Q: What does r2SCAN give for B on Ga's site next to Sn on Ga's site in wurtzite GaN (P63mc) (charge +1) (remark: such values missed their lab check)?
A: The initial-state N 1s core-level binding energy shift relative to the pristine crystal for an atom 1.0 Å from the defect center is 1.01 eV, the initial-state N 1s ΔBE referenced to the defect-free host (1 atom, distance to defect center 2.3 Å, algebraic minimum over 2 nonequivalent sites at that distance) is 0.56 eV, the initial-state ΔEB(N 1s) w.r.t. perfect crystal (one atom at r = 2.3 Å from defect center, higher-valued of 2 site types at this r) is 0.62 eV, the initial-state contribution to the N 1s XPS binding-energy shift from the pristine crystal, averaged over 2 atoms 2.6 Å from the defect centre is 0.73 eV, the initial-state N 1s core-level binding energy shift relative to the pristine crystal for an atom 3.0 Å from the defect center is 0.54 eV and the initial-state N 1s core-level binding energy shift relative to the pristine crystal for an atom 3.5 Å from the defect center is 0.82 eV.